1. B at the coincidence interface of Ir(111) with N-terminated WC-type TaN(0001), most stable interstitial site, one solute atom per 1.02 nm², matched at 16:13 surface cells, rotated by 13.9°, TaN strained by 2.7% and 2.7%: r²SCAN (remark: not checked against measurements; an idealized interface, with no sites tried inside the TaN) E<sub>seg</sub> relative to an interstitial site in bulk Ir (negative if bound) -1.35 eV